1. AlN, complex formed by a Be-for-Al substitution and a Li-for-Al substitution, charge -1, spin 1, about C1 symmetry, nucleus: Al with 4 N at 1.85 to 1.92 Å, 3.09 Å from the atom with the most spin: PBEsol on HSE06 geometries (remark: the isotropic part lacks core polarization) isotropic ²⁷Al hyperfine coupling a -9.17 MHz, axial ²⁷Al hyperfine coupling b (A∥ = a + 2b) 0.38 MHz
2. α-Al₂O₃ in R-3c, complex formed by a Hf-for-Al substitution and a La-for-Al substitution, charge 0, spin 1/2, about C3 symmetry, nucleus: Al with 6 O at 1.82 to 1.99 Å, 2.89 Å from the atom with the most spin, mean of 3 alike: HSE06 (remark: the isotropic part lacks core polarization) isotropic ²⁷Al hyperfine coupling a 5.29 MHz, axial ²⁷Al hyperfine coupling b (A∥ = a + 2b) 0.44 MHz